First-principles data

Formula, Space group, System, Method, Result
Cu2GeSe3 (copper germanium selenide), Cm, "Sb_Ge center, 1 out of 5", GGA-PBE, density of states within about 0.4 eV of the Fermi energy 0.235 states/eV per atom
Pd2GaSb, Pmn2_1, -, GGA-PBEsol, atomic volume 17.4 Å³ per atom